Within RPBE, the (111) surface of Cr23C6-type Fe23B6 in Fm-3m is found to have a NH adsorption energy (RPBE) of -0.57 eV, a NH2 adsorption energy (RPBE) of -0.54 eV and a NH adsorption energy minus NH2 adsorption energy using the RPBE functional of -0.03 eV.